First-principles data

Compound & Symmetry & System & observed & Theory & Remark & Result \\
\hline
2H-Ag & - & Ge$_{\mathrm{Ag}}$, substitution level 1/36 & - & DFT (LDA) & - & average DOS within approximately ±0.4 eV of the Fermi level 0.277 states/eV per atom \\
trigonal In$_{2}$PSb & P3m1, trigonal & neutral In$_{\mathrm{Sb}}$ (site 2 of 2), 32-atom supercell & - & PW91 & - & calculated energy gap between occupied and unoccupied states 0.000 eV \\
α-KHF$_{2}$ & I4/mcm, tetragonal & - & a = 5.67, c = 6.81 Å (tetragonal), density 2.37 g/cm³ (tetragonal, 298 K) & DFT (r2SCAN) & - & a 5.607 angstrom; lattice parameter c 6.705 angstrom; volumetric mass density 2.461 g/cm3; avg. NN distance r$_{NN}$ 1.538 angstrom; minimum atomic pair distance r$_{min}$ 1.141 angstrom \\
MgZn5O6 & P3m1 & F substituting for O (site 2 of 6), 1 in 18 & - & PBE+D3(BJ) & - & calculated energy gap between occupied and unoccupied states 0.000 eV \\
kyanite (Al$_{2}$SiO$_{5}$) & - & Ga$_{\mathrm{Si}}$ (site 2 of 2), substitution level 1/4 & - & DFT (r2SCAN) & - & a 5.606 angstrom; b lattice parameter 7.173 angstrom; lattice parameter c 7.930 angstrom; average nearest-neighbor distance at the 4-coordinate dopant site 1.825 angstrom; ΔV/V (per-atom volumes) 2.158 % \\
zinc-blende AlP & F-43m & (110) surface, 5.8 Å film & - & DFT (PBEsol) & - & CBM depth below vacuum 5.26 eV \\
Ni$_{2}$GeSi & - & (100) film, ~9 Å thick, outermost Ge replaced by V & - & DFT (PBE) & - & average DOS within approximately ±0.2 eV of the Fermi level 0.701 states/eV per atom; spin polarisation near the Fermi level 49.93 %; maximum atom-resolved spin moment 1.899 μB \\
rhombohedral BaAl$_{2}$B$_{2}$O$_{7}$ & R32, rhombohedral & - & - & MACE-MPA-0+D3(BJ) (machine-learned potential) & - & mean atomic volume 15.1 A^3/atom \\
trigonal NbMo$_{3}$C$_{2}$N$_{2}$ & P3m1, trigonal & B$_{\mathrm{C}}$ (next to 6 Mo), substitution level 1/8 & - & r2SCAN+rVV10 & - & average DOS within approximately ±0.4 eV of the Fermi level 0.291 states/eV per atom \\
1T-PtSSe & - & sheet, 5 ML & - & rev-vdW-DF2 & doubtful & work function 4.48 eV \\
Cs2PtBr6 & - & (110) film, about 8 Å thick (on the ordered crystal's own axes), with I for the outermost Br & - & HSE06@PBE & - & calculated bandgap 1.81 eV \\
(11-20)-oriented trigonal Zn$_{2}$STe surface & P3m1, trigonal & 8.1 Å thick film & - & revPBE & - & ionisation energy 5.40 eV \\
rhombohedral Li$_{4}$Rh$_{2}$ZnPb & R3m, rhombohedral & neutral Va$_{\mathrm{Li}}$ (site 4 of 4), vs. pure elements, 32 atoms/cell & - & DFT (PBEsol) & - & defect formation enthalpy ΔH$_{f}$ 1.32 eV \\
Bi4Sb2Te9 & C2/m & sheet, 2 layers & - & PBEsol+D3(BJ) & - & CBM depth below vacuum 4.25 eV \\
trigonal Ge$_{3}$C & P3m1, trigonal & - & - & MS2 & - & average DOS within approximately ±0.4 eV of the Fermi level 0.127 states/eV per atom \\
trigonal InGaS$_{2}$ & P-3m1, trigonal & sheet, 2 ML & - & PBE+D3(BJ) & - & cleavage energy E$_{cl}$ 0.30 J m⁻² \\